| formula | system | method | remark | ⁷¹Ga quadrupole coupling C_Q (eQV_zz/h) [MHz] | asymmetry parameter of the nuclear quadrupole interaction |
|---|---|---|---|---|---|
| reduced-density amorphous InGaZnO4 (ρ = 4.75 g cm⁻³) | Ga atom (neighbours O at 1.87, 1.87 and 1.90 Å; H at 1.58 Å; nearest metal Ga at 2.81 Å; 1.58 Å from the defect) at an O vacancy holding one H (charge -1; as H on metal; the missing O was bonded to 1 Ga and 2 Zn; nearest metals Ga at 1.8 Å, Zn at 2.3 Å, Zn at 2.7 Å, In at 3.1 Å and Ga at 3.8 Å) | HSE06 on r2SCAN geometries | such values missed their lab check; a learned potential made the glass; metals trap two of the electrons, and in HSE06 such forms are almost never as stable as charge +1 | 25.7 | 0.50 |